DFT results

With rev-vdW-DF2, we obtain for SiIN(CH3)2(ads) → SiN(CH3)2(ads) + I(ads) on Si-terminated NbSi2(10-12) a silicon-iodine distance in the activated complex (bond being broken) of 2.85 Å, a ν‡ (magnitude of the imaginary frequency, fixed slab) of 50 cm^-1, a Q_ads^TS (Bader, net) of -0.44 e and a zero-point energy correction to the forward activation energy of -0.03 eV. Calculations on splitting of chemisorbed SiCl2I2 into adsorbed SiCl2I and an iodine adatom on Si-terminated WSi2(112) with the tetragonal structure with rev-vdW-DF2 yield a silicon-iodine distance in the activated complex (bond being broken) of 3.89 Å, a ν‡ (magnitude of the imaginary frequency, fixed slab) of 25 cm^-1, a Q_ads^TS (Bader, net) of -0.82 e and a zero-point energy correction to the forward activation energy of 0.01 eV. Calculations on SiI3N(CH3)2(ads) → SiI2N(CH3)2(ads) + I(ads) on Si-terminated Mo3Si(110) with rev-vdW-DF2 (remark: DFT didn't follow the whole path) yield a silicon-iodine distance in the activated complex (bond being broken) of 2.64 Å, a ν‡ (magnitude of the imaginary frequency, fixed slab) of 29 cm^-1, a Q_ads^TS (Bader, net) of -0.08 e and a zero-point energy correction to the forward activation energy of -0.02 eV. Calculations on the reaction SiI3OH* → SiI2OH* + I* on Mo/Si-terminated tetragonal MoSi2(110) with rev-vdW-DF2 (remark: the barrier may be too low, as DFT didn't follow the whole path) yield a silicon-iodine distance in the activated complex (bond being broken) of 3.46 Å, a ν‡ (magnitude of the imaginary frequency, fixed slab) of 52 cm^-1, a Q_ads^TS (Bader, net) of -0.68 e and a zero-point energy correction to the forward activation energy of -0.01 eV. With rev-vdW-DF2, we obtain for the surface dissociation step SiFI3* + * → SiFI2* + I* on Ni/Si-terminated NiSi(111) a silicon-iodine distance in the activated complex (bond being broken) of 2.58 Å, a ν‡ (magnitude of the imaginary frequency, fixed slab) of 12 cm^-1, a Q_ads^TS (Bader, net) of -0.13 e and a zero-point energy correction to the forward activation energy of -0.02 eV. With rev-vdW-DF2, we obtain for the SiF2I* ⟶ SiF2* + I* dissociation on the mixed Ru/Si-terminated (110) facet of RuSi (CsCl type) a silicon-iodine distance in the activated complex (bond being broken) of 3.17 Å, a ν‡ (magnitude of the imaginary frequency, fixed slab) of 29 cm^-1, a Q_ads^TS (Bader, net) of -0.01 e and a zero-point energy correction to the forward activation energy of -0.01 eV. Calculations on the surface dissociation step SiHI3* + * → SiHI2* + I* on Co/Si-terminated CoSi(100) with rev-vdW-DF2 (remark: the barrier may be too low, as DFT didn't follow the whole path; it probably has a faster way to split) yield a silicon-iodine distance in the activated complex (bond being broken) of 3.50 Å, a ν‡ (magnitude of the imaginary frequency, fixed slab) of 26 cm^-1, a Q_ads^TS (Bader, net) of -0.45 e and a zero-point energy correction to the forward activation energy of -0.01 eV. With rev-vdW-DF2, we obtain for the reaction SiIOCH(CH2N(CH3)2)(CH3)* → SiOCH(CH2N(CH3)2)(CH3)* + I* on Si-terminated NiSi2(111) (remark: close to its periodic image, so may depend on the cell's size) a silicon-iodine distance in the activated complex (bond being broken) of 2.80 Å, a ν‡ (magnitude of the imaginary frequency, fixed slab) of 22 cm^-1, a Q_ads^TS (Bader, net) of -0.17 e and a zero-point energy correction to the forward activation energy of -0.02 eV. With rev-vdW-DF2, we obtain for the elementary step *SiBrI → *SiBr + *I on the Si/Ti-terminated (131) facet of TiSi2 (C54 structure, a < b < c) (remark: a lower path, on which other bonds change too, may exist; the barrier may be far too high, as the path may not begin at the reactant's lowest pose; the path may not begin at the reactant's pose) a silicon-iodine distance in the activated complex (bond being broken) of 3.26 Å, a ν‡ (magnitude of the imaginary frequency, fixed slab) of 78 cm^-1, a Q_ads^TS (Bader, net) of -0.78 e and a zero-point energy correction to the forward activation energy of -0.02 eV. With rev-vdW-DF2, we obtain for the reaction SiI2* → SiI* + I* on Si-terminated ZrSi2(021) (axes c < a < b) a silicon-iodine distance in the activated complex (bond being broken) of 3.36 Å, a ν‡ (magnitude of the imaginary frequency, fixed slab) of 27 cm^-1, a Q_ads^TS (Bader, net) of -0.79 e and a zero-point energy correction to the forward activation energy of -0.01 eV. With rev-vdW-DF2, we obtain for SiCl2I* → SiCl2* + I* on Si-terminated TiSi(210) (b < c < a) a silicon-iodine distance in the activated complex (bond being broken) of 3.27 Å, a ν‡ (magnitude of the imaginary frequency, fixed slab) of 54 cm^-1, a Q_ads^TS (Bader, net) of -0.82 e and a zero-point energy correction to the forward activation energy of -0.01 eV. Calculations on the reaction SiHI* → SiH* + I* on Si-terminated MnP-type RhSi(011) (axes b < a < c) with rev-vdW-DF2 yield a silicon-iodine distance in the activated complex (bond being broken) of 3.33 Å, a ν‡ (magnitude of the imaginary frequency, fixed slab) of 135 cm^-1, a Q_ads^TS (Bader, net) of 0.24 e and a zero-point energy correction to the forward activation energy of -0.03 eV. Calculations on the elementary step SiI(CH3)2* + * → Si(CH3)2* + I* on Cu(111) with rev-vdW-DF2 yield a silicon-iodine distance in the activated complex (bond being broken) of 3.83 Å, a ν‡ (magnitude of the imaginary frequency, fixed slab) of 23 cm^-1, a Q_ads^TS (Bader, net) of -0.05 e and a zero-point energy correction to the forward activation energy of -0.02 eV. With rev-vdW-DF2, we obtain for the splitting of surface-bound SiI2OCH(CH2N(CH3)2)(CH3) into surface-bound SiIOCH(CH2N(CH3)2)(CH3) and one iodine adatom on the Ni-terminated (100) face of δ-phase Ni2Si (unit cell with b < a < c) a silicon-iodine distance in the activated complex (bond being broken) of 3.33 Å, a ν‡ (magnitude of the imaginary frequency, fixed slab) of 32 cm^-1, a Q_ads^TS (Bader, net) of 0.09 e and a zero-point energy correction to the forward activation energy of -0.01 eV. With rev-vdW-DF2, we obtain for SiI3(ads) → SiI2(ads) + I(ads) on Si-terminated TaSi2(10-12) a silicon-iodine distance in the activated complex (bond being broken) of 3.24 Å, a ν‡ (magnitude of the imaginary frequency, fixed slab) of 51 cm^-1, a Q_ads^TS (Bader, net) of -0.52 e and a zero-point energy correction to the forward activation energy of -0.01 eV. Calculations on transfer of one I atom from adsorbed cyclo[C(CH2CH3)(SiI2)CHCHCHCH] to the surface, giving cyclo[C(CH2CH3)(SiI)CHCHCHCH]*, on the silicon-terminated (111) facet of CoSi2 with rev-vdW-DF2 (remark: the saddle has no imaginary mode on a rigid slab) yield a silicon-iodine distance in the activated complex (bond being broken) of 2.79 Å, a Q_ads^TS (Bader, net) of -0.80 e and a zero-point energy correction to the forward activation energy of 0.00 eV. Calculations on the reaction SiI2CH3* → SiICH3* + I* on Mo(110) with rev-vdW-DF2 (remark: the saddle is mainly another motion than the bond's breaking; a reactant or product has no intact minimum; further bonds break past the saddle) yield a silicon-iodine distance in the activated complex (bond being broken) of 2.88 Å, a ν‡ (magnitude of the imaginary frequency, fixed slab) of 20 cm^-1, a Q_ads^TS (Bader, net) of -0.53 e and a zero-point energy correction to the forward activation energy of -0.01 eV.